First-principles data

crystal	space group	system	theory	remark	result
F$_{6}$MgRh	R$\bar{3}$, no. 148	-	GW (G₀W₀@r²SCAN)	-	theoretical least direct gap 1.88 eV; distance between the two spins' conduction bottoms 2.40 eV; quasiparticle weight at valence top 0.53; quasiparticle weight at conduction bottom 0.51
orthorhombic BaCu$_{2}$Se$_{2}$(101)/trigonal Ge$_{2}$Sb$_{2}$Te$_{5}$(0001) stack	-	-	r²SCAN+rVV10	-	work of separation 0.38 J/m²; shortest distance across 2.72 Å; interface dipole -0.07 eV
Mg$_{2}$O$_{8}$Pt$_{3}$	C2/m, no. 12	nickel substitutional on magnesium, in equilibrium with the phases into which the crystal would decompose	r²SCAN with HSE06 band edges	further charges may be stable	formation energy with Fermi level at valence band top (charge +1) 0.56 eV; formation energy with Fermi level at valence band top (charge 0) 0.32 eV
Ag2SnTeS2	Imm2	-	GW (G₀W₀@r²SCAN)	-	theoretical least direct gap 1.06 eV; theoretical band gap with spin-orbit coupling 1.07 eV; theoretical least direct gap with spin-orbit coupling 1.07 eV
NaAlP2O7	P21/c	holes	r²SCAN with spin–orbit coupling	-	highest power factor over relaxation time (600 K) 13 ×10¹⁰ W/(m K² s); highest power factor over relaxation time (900 K) 14 ×10¹⁰ W/(m K² s)
trigonal Hf$_{2}$N$_{2}$S(0001)/hexagonal PbI$_{2}$(0001) [4H polytype] stack	-	-	r²SCAN+rVV10 with HSE06 band edges	this method missed its lab check	conduction offset (film less substrate) 0.14 eV
Ge$_{2}$In$_{3}$IrSr$_{3}$	P$\bar{6}$2m, no. 189	-	r2SCAN meta-GGA	-	field gradient Vzz (Ir) -10.5 ×10²¹ V/m²; field gradient's asymmetry (Ir) 0.00
Ba$_{5}$PPd	P2$_{1}$/m, no. 11	-	r²SCAN+rVV10	-	net magnetic moment 0.0 μB per atom